Simulation summary

Formula  Space group  Method  Real permittivity ε′ at 633 nm  Imaginary part of the dielectric function at 633 nm
tetragonal Sc5InGa4  P4/mmm  r2SCAN meta-GGA  -1.2  25
LaIn2Ge2  P-3m1  r2SCAN meta-GGA  4.8  21
hexagonal Zr3RhPdAuZn3  P-6  r2SCAN meta-GGA  2.2  26
monoclinic Sc2Pt2GaGe3  Cm  r2SCAN meta-GGA  6.4  23